DFT results

compound & case & theory & remark & theoretical E_gap (of a single domain, on the supercell's k-mesh) [eV] & theoretical E_gap (with the walls, on the supercell's k-mesh) [eV] & valence band maximum relative to that of a single domain [eV] & ΔE_CBM (vs. single domain) [eV] \\
\hline
180° wall with an (010) wall plane in the polar o-phase (Pca2_1) of ZrO2 & with the tetragonal pattern reversed and the polar layers in register, which is locally Pbca, at -1% biaxial strain across the polar axis & HSE06 on r2SCAN+rVV10 geometries & not checked against measurements & 5.53 & 5.49 & -0.01 & -0.04 \\